Computed values

Q: What does MACE-MPA-0 (machine-learned potential) give for Ge3Te (P4/mmm)?
A: The energy of formation is 0.1 eV/atom.

Q: What does DFT-LDA give for K2TeBr4I2 (I4/mmm) (remark: doubtful: it includes the strain energy of another functional's geometry)?
A: The energy of formation is -1.2 eV/atom.

Task: estimate the HSE06 hybrid DFT result for WVTiC3 (P-6).
Answer: energy of formation -0.1 eV/atom

Q: What does DFT-LDA give for Au$_2$MgCa (P4/mmm)?
A: The energy of formation is -0.7 eV/atom.